LDA run on GeSSe (space group P3m1, no. 156), isolated sheet, layer count 3 (remark: doubtful) finished: work function = 5.8 eV
HSE06@PBE run on Al₃PAs₂ (space group I4̄m2, no. 119), (100) surface, 5.9 Å thin film finished: calculated smallest direct gap = 1.187 eV
PET-OMat-S (machine-learned potential) run on SnSi₂Ge₃ (space group I4̄m2, no. 119) finished: lowest optical phonon at the zone centre (negative if imaginary) = 61.90 cm⁻¹
WC run on lanthanum yttrium aluminum oxide (LaYAl₂O₆) (space group Imm2, no. 44), neutral Y vacancy defect (v_{Y}), 40-atom simulation cell finished: calculated widest gap near the Fermi level = 4.087 eV, calculated gap between filled and empty levels = 0.000 eV
PBE run on HfZr₃SSe₇ (space group P3m1, no. 156), neutral Se self-interstitial (Seᵢ), 36-atom host supercell, chemical potentials taken from the elemental phases (remark: doubtful: it includes the strain energy of another functional's geometry) finished: defect formation energy = 1.9 eV
PBEsol run on Mn-Zn compound MnZn (space group Pm3̄m, no. 221), neutral Mn antisite on the Zn site (Mn_{Zn}), 32-atom simulation cell finished: mean outward shift of the defect site's first shell of neighbours = -0.047 Å, largest shift of a host atom = 0.047 Å
PBEsol run on aluminum nitride (AlN) (space group F4̄3m, no. 216), (110) surface, 9.3 Å thin film finished: electron affinity = 3.1 eV [measured: AlN (phase not stated): electron affinity = 1.9 eV (clean surface, approximate)]
revPBE+D3(BJ) run on copper zinc lead sulfide (Cu₂ZnPbS₄) (space group I4̄, no. 82), (100) surface, 8.3 Å thin film finished: density of states within about 0.2 eV of the Fermi level = 0.480 states/eV per atom